Simulation summary

- K2CaGe2S4 (space group C2/m): r²SCAN θ_D from the mean sound velocity 256.4 K
- AlIn2N5Sc2 (space group R-3m): GGA-PBEsol θ_D from the mean sound velocity 648.6 K
- caesium hexafluoroarsenate (CsAsF6) (space group R-3m): GGA-PBEsol θ_D from the mean sound velocity 141.9 K
- Ir2CuNi (space group I-4m2): GGA-PBEsol θ_D from the mean sound velocity 380.5 K
- MgN4Y2Zr (space group I-42m): HSE θ_D from the mean sound velocity 397.8 K
- HgMgS4Sn2 (space group P2/m): r²SCAN θ_D from the mean sound velocity 205.9 K
- Cu4InO8Y3 (space group R-3m): PET-OMAD-S (machine-learned potential) θ_D from the mean sound velocity 373.2 K
- In2O5Sr2 (space group I-42m): GGA-PBEsol θ_D from the mean sound velocity 324.9 K